DFT results

Calculations on As4BePbSn2 in I-4, no. 82 with PBEsol+D3 yield a D(E) averaged from about 0.2 eV below to about 0.2 eV above E_F of 0.494 states/eV per atom.
With HSE06, we obtain for Cu5In4Pt in P3m1, no. 156 (remark: doubtful) a D(E) averaged from about 0.2 eV below to about 0.2 eV above E_F of 0.316 states/eV per atom.